r2SCAN run on Ni6Ge6H (Cm, No. 8), spin-unpolarized finished: average volume per atom = 13.0 A^3/atom
r2SCAN+U run on KCuMn2O6 (P-31m) finished: mass per unit volume = 3.75 g/cm^3, ΔE vs. competing phases = -52 meV per atom
VASP (PBEsol) run on GaSe, doped with 10^17 cm⁻³ Cd, grown at 600 °C with anion share 1 finished: log10 p (cm^-3) = 16.95, compensating charge density (log10 of the value in cm⁻³) = 14.76, log₁₀(solubility/cm⁻³) = 17.32, supersaturation of the dopant = -0.0610 eV
r2SCAN+rVV10 run on HgAl2Te4 (I-4) finished: E_form = -0.46 eV atom⁻¹